Computed values

At the r²SCAN+rVV10 level, tetragonal Ba$_2$PbO$_4$ (001) on cubic BaSnO$_3$ (100) shows a work of separation W$_{sep}$ of 2.92 J m-2, a shortest nearest-neighbour distance across the interface of 2.05 Å and an interface dipole potential of -2.06 eV.
According to r²SCAN+rVV10, trigonal TiTe$_2$ (0001) on orthorhombic NiSi (011) has a work of separation W$_{sep}$ of 0.830 J m-2, a shortest nearest-neighbour distance across the interface of 2.58 Å and an interfacial contact potential of 0.240 eV.
At the r²SCAN+rVV10 level, Pm-3m Sr3BiN(110) on Cmc21 BaZnF4(010) shows a work of separation W$_{sep}$ of 0.702 J m-2, a shortest nearest-neighbour distance across the interface of 2.41 Å and an interface dipole potential of -0.832 eV.
At the r²SCAN+rVV10 level, Pm-3m Ti3AlC(111) on Pmn21 Cu3AsS4(110) (remark: this method failed a lab check: work of separation) shows a work of separation W$_{sep}$ of 3.24 J m-2.
According to r²SCAN+rVV10, rhombohedral InSe (0001) on α-Mg$_3$Sb$_2$ (0001), coincidence cell 2 has a work of separation W$_{sep}$ of 0.330 J m-2, a shortest nearest-neighbour distance across the interface of 2.99 Å and an interface dipole potential of 0.459 eV.
At the r²SCAN+rVV10 level, the Sn (100)/tetragonal zirconia-type HfO$_2$ (101) interface (remark: this method failed a lab check: a work of adhesion's change between two substrates) shows a work of separation W$_{sep}$ of 0.530 J m-2, a metal–substrate work of adhesion W$_a$ (not exceeding 2σ_metal) of 0.529 J m-2 and a wetting angle θ of 96.3 °.
At the r²SCAN+rVV10 level, trigonal CaMg$_2$Bi$_2$ (0001) on cubic InP (110) shows a work of separation W$_{sep}$ of 0.855 J m-2, a shortest nearest-neighbour distance across the interface of 2.49 Å and an interface dipole potential of -0.974 eV.
At the r²SCAN+rVV10 level, tetragonal BaNb$_7$O$_9$ (001) on bcc W (100) shows a work of separation W$_{sep}$ of 2.57 J m-2, a shortest nearest-neighbour distance across the interface of 2.11 Å and an interfacial contact potential of -1.27 eV.
According to r²SCAN+rVV10, rock-salt KF (100) on cubic BaSe (100) has a work of separation W$_{sep}$ of 0.325 J m-2, a shortest nearest-neighbour distance across the interface of 2.81 Å and an interface dipole potential of -1.33 eV.
According to r²SCAN+rVV10, cubic BaTe (100) on orthorhombic Ba$_2$ZnBi$_2$ (010) has a work of separation W$_{sep}$ of 0.750 J m-2, a shortest nearest-neighbour distance across the interface of 3.47 Å and an interface dipole potential of 0.191 eV.
At the r²SCAN+rVV10 level, trigonal HfS$_2$ (0001) on c-BN (110) shows a work of separation W$_{sep}$ of 0.298 J m-2, a shortest nearest-neighbour distance across the interface of 3.23 Å and an interface dipole potential of 0.0941 eV.
At the r²SCAN+rVV10 level, hexagonal AgCoO$_2$ (10$\bar{1}$0) on tetragonal InGaAs$_2$ (100) [zincblende (110)] shows a work of separation W$_{sep}$ of 0.992 J m-2, a shortest nearest-neighbour distance across the interface of 1.94 Å and an interface dipole potential of 0.0874 eV.
According to r²SCAN+rVV10, cubic RbI (100) on cubic Si (110), coincidence cell 4 has a work of separation W$_{sep}$ of 0.328 J m-2, a shortest nearest-neighbour distance across the interface of 2.66 Å and an interface dipole potential of -1.67 eV.
At the r²SCAN+rVV10 level, the CoAl (110)/baddeleyite-type HfO$_2$ ($\bar{1}$11) interface (remark: this method failed a lab check: a work of adhesion's change between two substrates) shows a work of separation W$_{sep}$ of 1.30 J m-2, a metal–substrate work of adhesion W$_a$ (not exceeding 2σ_metal) of 1.30 J m-2 and a wetting angle θ of 121 °.
At the r²SCAN+rVV10 level, R-3m KBiS2(10-14) on F-43m VFeSb(110) shows a work of separation W$_{sep}$ of 1.59 J m-2, a shortest nearest-neighbour distance across the interface of 2.19 Å and an interface dipole potential of -1.31 eV.
According to r²SCAN+rVV10, AlB2-type ThNi$_2$ (0001) on CrB-type NiB (010), coincidence cell 3 has a work of separation W$_{sep}$ of 3.99 J m-2, a shortest nearest-neighbour distance across the interface of 1.99 Å and an interfacial contact potential of -0.378 eV.
According to r²SCAN+rVV10, Fm-3m Cu(110) on Fm-3m BaTe(100), fit 2 (remark: this method failed a lab check: work of separation) has a work of separation W$_{sep}$ of 1.05 J m-2.
According to r²SCAN+rVV10, Im-3m Li(100) on Fm-3m ZrB12(100) has a work of separation W$_{sep}$ of 3.16 J m-2, a shortest nearest-neighbour distance across the interface of 1.96 Å and an interfacial contact potential of -1.81 eV.
According to r²SCAN+rVV10, Fm-3m Au(110) on Fd-3m Mg2GeO4(110), fit 2 (remark: this method failed a lab check: work of separation) has a work of separation W$_{sep}$ of 1.40 J m-2.
At the r²SCAN+rVV10 level, rhombohedral NaInS$_2$ (10$\bar{1}$4) on orthorhombic CoAsS (100), coincidence cell 2 shows a work of separation W$_{sep}$ of 0.817 J m-2, a shortest nearest-neighbour distance across the interface of 2.47 Å and an interface dipole potential of -0.790 eV.
At the r²SCAN+rVV10 level, cubic TaN (100) on rhombohedral LaCuO$_2$ (01$\bar{1}$2) (remark: this method failed a lab check: work of separation) shows a work of separation W$_{sep}$ of 1.37 J m-2.
At the r²SCAN+rVV10 level, tetragonal TiAl (110) on bcc W (110) shows a work of separation W$_{sep}$ of 4.36 J m-2, a shortest nearest-neighbour distance across the interface of 2.59 Å and an interfacial contact potential of -0.772 eV.
According to r²SCAN+rVV10, Fm-3m Al(111) on C2/c Ta2O5(100) (remark: this method failed a lab check: work of separation) has a work of separation W$_{sep}$ of 1.12 J m-2.
According to r²SCAN+rVV10, F-43m GaSb(100) on P4/nmm SnO(001) has a work of separation W$_{sep}$ of 0.253 J m-2, a shortest nearest-neighbour distance across the interface of 2.96 Å and an interface dipole potential of 0.447 eV.
According to r²SCAN+rVV10, B$_{27}$-TiB (210) on bcc W (100) has a work of separation W$_{sep}$ of 6.19 J m-2, a shortest nearest-neighbour distance across the interface of 2.10 Å and an interfacial contact potential of -0.159 eV.
According to r²SCAN+rVV10, cubic Pd$_{13}$Te$_3$ (100) on cubic NbO (100) has a work of separation W$_{sep}$ of 3.69 J m-2, a shortest nearest-neighbour distance across the interface of 2.42 Å and an interfacial contact potential of 1.65 eV.
At the r²SCAN+rVV10 level, fluorite CaF$_2$ (111) on orthorhombic Ba$_2$ZnAs$_2$ (110) shows a work of separation W$_{sep}$ of 0.293 J m-2, a shortest nearest-neighbour distance across the interface of 2.75 Å and an interface dipole potential of 0.263 eV.
At the r²SCAN+rVV10 level, P21/m MoTe2(001) on P-6m2 WN(0001) shows a work of separation W$_{sep}$ of 1.86 J m-2, a shortest nearest-neighbour distance across the interface of 2.59 Å and an interfacial contact potential of -0.435 eV.
At the r²SCAN+rVV10 level, P6/mmm VB2(10-11) on Im-3m W(111) shows a work of separation W$_{sep}$ of 4.24 J m-2, a shortest nearest-neighbour distance across the interface of 2.05 Å and an interfacial contact potential of 0.464 eV.
According to r²SCAN+rVV10, monoclinic TaSb$_2$ (20$\bar{1}$) on hexagonal Ti (10$\bar{1}$0) has a work of separation W$_{sep}$ of 3.30 J m-2, a shortest nearest-neighbour distance across the interface of 2.69 Å and an interfacial contact potential of 0.894 eV.
At the r²SCAN+rVV10 level, tetragonal Sr$_2$ZnN$_2$ (110) on orthorhombic TlI (010) shows a work of separation W$_{sep}$ of 0.646 J m-2, a shortest nearest-neighbour distance across the interface of 2.54 Å and an interface dipole potential of -0.874 eV.
According to r²SCAN+rVV10, orthorhombic TiSi (210) on orthorhombic Si$_2$N$_2$O (110) (remark: this method failed a lab check: work of separation) has a work of separation W$_{sep}$ of 2.05 J m-2.